Calculated properties

At the r2SCAN level, thallium scandium fluoride (TlScF4) (space group C2/c, No. 15) shows a conduction-band effective mass of 1.10 m₀. According to r2SCAN, radium protactinium americium oxide (Ra2PaAmO6) (space group Fm-3m, No. 225) has a conduction-band effective mass of 8.80 m₀. According to r2SCAN+rVV10, barium vanadium selenide (BaVSe3) (space group P21/m, No. 11) has a conduction-band effective mass of 1.60 m₀. According to r2SCAN+rVV10, lithium neodymium selenide (LiNd5Se8) (space group I-4, No. 82) has a conduction-band effective mass of 0.60 m₀. At the r2SCAN level, strontium calcium titanium nitride (SrCaTi2N4) (space group P4mm, No. 99) shows a conduction-band effective mass of 0.34 m₀. At the r2SCAN level, zinc manganese sulfide (ZnMnS2) (space group R3m, No. 160) shows a conduction-band effective mass of 2.10 m₀. According to r2SCAN, CdNa2Ge2S6 (space group Cc, No. 9) has a conduction-band effective mass of 0.69 m₀. At the r2SCAN level, Ag3Sb3O14P2 (space group P21/c, No. 14) shows a conduction-band effective mass of 0.36 m₀. According to r2SCAN+rVV10, C6H10N4O4 (space group P-1, No. 2) has a conduction-band effective mass of 2.30 m₀. At the r2SCAN+rVV10 level, SrTlSeCl (space group R3m, No. 160) shows a conduction-band effective mass of 0.34 m₀. At the r2SCAN+rVV10 level, C7H12CuN5S3 (space group P21/m, No. 11) shows a conduction-band effective mass of 3.40 m₀. According to r2SCAN, LiSnSbS4 (space group Imma) has a conduction-band effective mass of 0.50 m₀.